Computed values

Ca6 O8 V1 (I4/mmm) / r2SCAN+U / effective density of states for holes at T = 300 K: 9.2e+19 cm^-3 / ΔE to next VB (same spin): 1.77 eV / energy separation between the spin-up and spin-down valence-band maxima: 1.77 eV
C$_{9}$H$_{8}$N$_{2}$O (P2$_{1}$) / r2SCAN+rVV10 shifted to the HSE06 gap / zero-frequency electronic refractive index: 1.91 / ε$_{∞}$: 3.64 / 589 nm refractive index: 2.01 / zero-frequency electronic birefringence Δn(0): 0.550 / birefringence value (Δn) at λ = 589 nm: 0.662 / Abbe number V$_{d}$: 11